Computed values

bare Cu2O(111), ordered monolayer of the thiol C8H18S (R-SH → RS* + H*, R = octyl, H* on a surface anion), 4.84 molecules per nm², 3 per cell
functional: rev-vdW-DF2
remark: this kind of calculation missed its lab check; such changes were mostly too negative; a non-stoichiometric surface may be more stable; the molecules pull a cation off the surface, and may etch it
surface-dipole contribution to the work function change on coating (vacuum-level step, no band bending): -1.58 eV

Si(111) surface whose outermost atoms are each bonded to one terminal H, ordered monolayer of the alkyne C6H10 (Si-H* + R-C≡CH → Si-CH=CHR*, R = butyl), molecular coverage 3.91 nm⁻², 2 per periodic cell
functional: optB88-vdW on rev-vdW-DF2 geometries
remark: this kind of calculation missed its lab check; such changes were mostly too negative
surface-dipole contribution to the work function change on coating (vacuum-level step, no band bending): -1.02 eV